Calculated properties

Compound & Functional & Remark & Result \\
\hline
elementary step *Al(CH3)3 + *RuF5 → *Al(CH3)3F + *RuF4 on the Ru(0001) surface & harmonic transition-state theory on r²SCAN+rVV10//rev-vdW-DF2 & the same calculation in rev-vdW-DF2 missed its lab check on barriers; a lower path, on which other bonds change too, may exist; no saddle, as the path falls straight to the products; further bonds break past the saddle & log10 of the forward rate constant in s⁻¹ (200 °C, per site at unit coverages) 8.6; log10 of the forward rate constant in s⁻¹ (300 °C, per site at unit coverages) 9.3; log10 of the forward rate constant in s⁻¹ (400 °C, per site at unit coverages) 9.8 \\
scission of surface-bound CH2CO into surface-bound CH2 and CO on Mo(321) & harmonic transition-state theory on rev-vdW-DF2 & this method missed its lab check on barriers & log10 of the forward rate constant in s⁻¹ (200 °C) 5.2; log10 of the forward rate constant in s⁻¹ (300 °C) 6.6; log10 of the forward rate constant in s⁻¹ (400 °C) 7.7; log10 of the backward rate constant in s⁻¹ (300 °C, per site at unit coverages) 4.5; log10 of the reaction probability per collision from the gas (300 °C) 0.0 \\